DFT results

Q: What does r²SCAN-L give for orthorhombic CuNi₃O₄ (Fmmm) (remark: doubtful: it includes the strain energy of another functional's geometry)?
A: The energy of mixing from CuO and NiO in the P42/mmc structure is -0.248 meV/atom.